{"formula": "rhombohedral SrBi2Se4", "sg": "R-3m", "case": "T/K = 300", "xc": "r2SCAN+rVV10", "frequency at 50% cumulative lattice thermal conductivity [1/cm]": 34, "frequency at 90% cumulative lattice thermal conductivity [1/cm]": 106}